First-principles data

## TlBa2YO5 (Cmc2_1)
DFT (r2SCAN) results
number of electrons in occupied 4d states per Y atom: 1.3
barycentre of the filled part of the Y 4d band referenced to the valence band edge Ev: -1.68 eV
number of electrons in occupied 2p states per O atom: 5.1
barycentre of the filled part of the O 2p band referenced to the valence band edge Ev: -1.26 eV

## Eu2PdZn (Pmc2_1)
DFT (r2SCAN) results
number of electrons in occupied 3d states per Zn atom: 9.9
band center ε_3d − EF of occupied Zn states: -7.43 eV

## SnMoO4 (I4_1md)
DFT (r2SCAN) results
number of electrons in occupied 2p states per O atom: 5.0
band center ε_2p − EF of occupied O states: -5.00 eV

## Ho3NiGe2 (Pnma)
DFT (r2SCAN) results
number of electrons in occupied 5d states per Ho atom: 2.1
band center ε_5d − EF of occupied Ho states: -2.24 eV
number of electrons in occupied 3d states per Ni atom: 8.9
band center ε_3d − EF of occupied Ni states: -2.07 eV
number of electrons in occupied 4s states per Ge atom: 1.3
band center ε_4s − EF of occupied Ge states: -8.69 eV

## Ba2GaAl2 (C2/m)
DFT (r2SCAN) results
number of electrons in occupied 3p states per Al atom: 2.6
band center ε_3p − EF of occupied Al states: -1.61 eV

## NiCu6Au5 (Cmmm)
DFT (r2SCAN) results
number of electrons in occupied 3d states per Ni atom: 9.0
band center ε_3d − EF of occupied Ni states: -1.17 eV
number of electrons in occupied 3d states per Cu atom: 9.8
band center ε_3d − EF of occupied Cu states: -2.53 eV
number of electrons in occupied 5d states per Au atom: 9.7
band center ε_5d − EF of occupied Au states: -4.98 eV

## RbK3(TeO3)2 (P-3)
DFT (r2SCAN) results
number of electrons in occupied 5p states per Te atom: 2.1
barycentre of the filled part of the Te 5p band referenced to the valence band edge Ev: -3.52 eV
number of electrons in occupied 2p states per O atom: 5.1
barycentre of the filled part of the O 2p band referenced to the valence band edge Ev: -1.60 eV

## CaLaAgF6 (P3)
DFT (r2SCAN) results
number of electrons in occupied 2p states per F atom: 5.6
barycentre of the filled part of the F 2p band referenced to the valence band edge Ev: -3.29 eV

## C6H16CdN2O11 (C2/c)
r2SCAN+rVV10 results
number of electrons in occupied 2p states per C atom: 2.2
barycentre of the filled part of the C 2p band referenced to the valence band edge Ev: -5.35 eV
number of electrons in occupied 2p states per O atom: 4.9
barycentre of the filled part of the O 2p band referenced to the valence band edge Ev: -3.21 eV

## Ba4BiS2 (Cmcm)
r2SCAN+rVV10 results
number of electrons in occupied 3p states per S atom: 5.5
band center ε_3p − EF of occupied S states: -3.62 eV

## Li3Cu4Ga2 (P-3m1)
DFT (r2SCAN) results
number of electrons in occupied 3d states per Cu atom: 9.8
band center ε_3d − EF of occupied Cu states: -3.16 eV
number of electrons in occupied 4s states per Ga atom: 1.4
band center ε_4s − EF of occupied Ga states: -6.72 eV
number of electrons in occupied 4p states per Ga atom: 3.0
band center ε_4p − EF of occupied Ga states: -2.95 eV

## Zr2Ir2In (P4/mbm)
DFT (r2SCAN) results
number of electrons in occupied 5p states per In atom: 2.3
band center ε_5p − EF of occupied In states: -3.04 eV

## Pd5Au5Zn2 (C2/m)
DFT (r2SCAN) results
number of electrons in occupied 4d states per Pd atom: 9.5
band center ε_4d − EF of occupied Pd states: -2.37 eV
number of electrons in occupied 5d states per Au atom: 9.7
band center ε_5d − EF of occupied Au states: -4.32 eV
number of electrons in occupied 3d states per Zn atom: 10
band center ε_3d − EF of occupied Zn states: -7.37 eV

## BaPd2In2 (C2/m)
DFT (r2SCAN) results
number of electrons in occupied 5p states per Ba atom: 6.0
band center ε_5p − EF of occupied Ba states: -13.74 eV
number of electrons in occupied 4d states per Pd atom: 9.4
band center ε_4d − EF of occupied Pd states: -2.87 eV
number of electrons in occupied 5s states per In atom: 1.3
band center ε_5s − EF of occupied In states: -5.63 eV

## Fe2Sb3Te (Pm)
DFT (r2SCAN) results
number of electrons in occupied 3d states per Fe atom: 7.0
band center ε_3d − EF of occupied Fe states: -1.94 eV
number of electrons in occupied 5s states per Sb atom: 1.7
band center ε_5s − EF of occupied Sb states: -9.31 eV
number of electrons in occupied 5p states per Sb atom: 3.4
band center ε_5p − EF of occupied Sb states: -3.10 eV

## Tl2SeBr2Cl4 (I4/mmm)
r2SCAN+rVV10 results
number of electrons in occupied 6s states per Tl atom: 2.0
barycentre of the filled part of the Tl 6s band referenced to the valence band edge Ev: -3.13 eV
number of electrons in occupied 6p states per Tl atom: 0.7
number of electrons in occupied 4p states per Se atom: 3.1
number of electrons in occupied 4p states per Br atom: 5.2
barycentre of the filled part of the Br 4p band referenced to the valence band edge Ev: -1.49 eV

## NaAg2RuBr8 (P2/m)
r2SCAN+rVV10 results
number of electrons in occupied 4d states per Ag atom: 9.8
band center ε_4d − EF of occupied Ag states: -2.98 eV
number of electrons in occupied 4d states per Ru atom: 6.6
band center ε_4d − EF of occupied Ru states: -3.15 eV
number of electrons in occupied 4p states per Br atom: 5.3
band center ε_4p − EF of occupied Br states: -2.58 eV

## La3Ir2Zn3 (Cmcm)
DFT (r2SCAN) results
number of electrons in occupied 5d states per La atom: 2.4
band center ε_5d − EF of occupied La states: -2.27 eV
number of electrons in occupied 4f states per La atom: 0.2
band center ε_4f − EF of occupied La states: -1.65 eV
number of electrons in occupied 5d states per Ir atom: 8.3
band center ε_5d − EF of occupied Ir states: -2.37 eV

## Zr6RhZn5 (Immm)
DFT (r2SCAN) results
number of electrons in occupied 4d states per Zr atom: 3.4
band center ε_4d − EF of occupied Zr states: -2.05 eV
number of electrons in occupied 4d states per Rh atom: 8.3
band center ε_4d − EF of occupied Rh states: -3.24 eV
number of electrons in occupied 3d states per Zn atom: 9.9
band center ε_3d − EF of occupied Zn states: -7.52 eV

## Fe5Pt4 (I4/mmm)
DFT (r2SCAN) results
number of electrons in occupied 3d states per Fe atom: 6.6
band center ε_3d − EF of occupied Fe states: -3.20 eV
number of electrons in occupied 5d states per Pt atom: 9.1
band center ε_5d − EF of occupied Pt states: -3.71 eV

## Rh4AuZn5 (P4/mmm)
DFT (r2SCAN) results
number of electrons in occupied 4d states per Rh atom: 8.7
band center ε_4d − EF of occupied Rh states: -2.02 eV
number of electrons in occupied 5d states per Au atom: 9.8
band center ε_5d − EF of occupied Au states: -5.15 eV
number of electrons in occupied 3d states per Zn atom: 10
band center ε_3d − EF of occupied Zn states: -6.93 eV

## Y6RhSn2 (P-62m)
DFT (r2SCAN) results
number of electrons in occupied 5p states per Sn atom: 3.2
band center ε_5p − EF of occupied Sn states: -2.00 eV

## TiPd4Al3 (R-3m)
DFT (r2SCAN) results
number of electrons in occupied 3d states per Ti atom: 2.8
band center ε_3d − EF of occupied Ti states: -2.53 eV
number of electrons in occupied 4d states per Pd atom: 9.3
band center ε_4d − EF of occupied Pd states: -4.14 eV
number of electrons in occupied 3p states per Al atom: 2.3
band center ε_3p − EF of occupied Al states: -4.02 eV

## Fr2HgI4 (P2_1/m)
r2SCAN+rVV10 results
number of electrons in occupied 5d states per Hg atom: 10
barycentre of the filled part of the Hg 5d band referenced to the valence band edge Ev: -6.12 eV
number of electrons in occupied 5p states per I atom: 5.6
barycentre of the filled part of the I 5p band referenced to the valence band edge Ev: -1.22 eV

## La2Pd4Au2Ge (I4/mmm)
DFT (r2SCAN) results
number of electrons in occupied 5d states per La atom: 1.9
band center ε_5d − EF of occupied La states: -3.32 eV
number of electrons in occupied 4f states per La atom: 0.2
band center ε_4f − EF of occupied La states: -2.80 eV
number of electrons in occupied 4d states per Pd atom: 9.3
band center ε_4d − EF of occupied Pd states: -3.23 eV

## Sr2La4Sb3N2 (I4/mmm)
r2SCAN+rVV10 results
number of electrons in occupied 5d states per La atom: 1.8
band center ε_5d − EF of occupied La states: -2.58 eV
number of electrons in occupied 4f states per La atom: 0.2
band center ε_4f − EF of occupied La states: -1.99 eV
number of electrons in occupied 5s states per Sb atom: 1.6
band center ε_5s − EF of occupied Sb states: -9.02 eV

## C11H18N2O3S2 (P-1)
r2SCAN+rVV10 results
number of electrons in occupied 2p states per N atom: 3.2
barycentre of the filled part of the N 2p band referenced to the valence band edge Ev: -5.36 eV
number of electrons in occupied 3p states per S atom: 4.1
barycentre of the filled part of the S 3p band referenced to the valence band edge Ev: -2.06 eV

## Ba3Au4Ge2 (C2/m)
DFT (r2SCAN) results
number of electrons in occupied 5p states per Ba atom: 6.0
band center ε_5p − EF of occupied Ba states: -13.63 eV
number of electrons in occupied 5d states per Au atom: 9.7
band center ε_5d − EF of occupied Au states: -4.47 eV
number of electrons in occupied 4s states per Ge atom: 1.7
band center ε_4s − EF of occupied Ge states: -8.07 eV

## NbCo3 (R-3m)
DFT (r2SCAN) results
number of electrons in occupied 4d states per Nb atom: 4.4
band center ε_4d − EF of occupied Nb states: -3.10 eV
number of electrons in occupied 3d states per Co atom: 7.9
band center ε_3d − EF of occupied Co states: -1.96 eV

## Tb2Co3Ga9 (Cmcm)
DFT (r2SCAN) results
number of electrons in occupied 4p states per Ga atom: 2.1
band center ε_4p − EF of occupied Ga states: -3.69 eV

## La3Co2In3 (C2/m)
DFT (r2SCAN) results
number of electrons in occupied 5s states per In atom: 1.2
band center ε_5s − EF of occupied In states: -5.68 eV
number of electrons in occupied 5p states per In atom: 2.1
band center ε_5p − EF of occupied In states: -1.96 eV

## Hf3Fe4Ge2Si2 (Immm)
DFT (r2SCAN) results
number of electrons in occupied 4p states per Ge atom: 3.1
band center ε_4p − EF of occupied Ge states: -3.67 eV
number of electrons in occupied 3p states per Si atom: 3.2
band center ε_3p − EF of occupied Si states: -3.99 eV